- ordered Cd₀.₈Zn₀.₂S₀.₂Te₀.₈ in R3m, No. 160: PET-OMAD-S (machine-learned potential) formation energy per atom -0.40 eV/atom
- ordered Sn₀.₅Ge₀.₂₅Si₀.₂₅ in R-3m, No. 166: r2SCAN meta-GGA cell parameter a 4.282 Å, lattice parameter c 42.38 Å, ρ_calc 5.007 g/cm3, average nearest-neighbor distance ⟨dNN⟩ 2.607 Å, min. Sn–1NN distance 2.616 Å, maximum first-shell Sn–neighbour separation r_max 2.735 Å
- AlTaNb₂W₄ in C2/m, No. 12: r2SCAN meta-GGA mean distance d_avg of the 8 nearest atoms from the Al site 2.794 Å
- Sr₂AgSn in P2₁/m, No. 11: WC formation energy per atom -0.55 eV/atom
- BaScB₂O₆ in R-3, No. 148: OFR2 formation energy per atom -2.75 eV/atom
- CoMn in P4/mmm, No. 123, on the lattice of IrMn: r2SCAN meta-GGA net magnetization 0.81 Bohr magnetons per atom
- Hf2IrPdSi2 in Pmc21: r2SCAN meta-GGA ρ_calc 12.44 g/cm3, average nearest-neighbor distance ⟨dNN⟩ 2.546 Å
- A15 Mo₃Pt, +2% biaxial strain in the (001) plane, other dimensions held: MS1 density of states N(E) averaged over approximately EF ± 0.2 eV 1.077 states/eV per atom, E_strain 24.30 meV atom⁻¹, mean in-plane normal stress in the tension-positive convention 12.38 GPa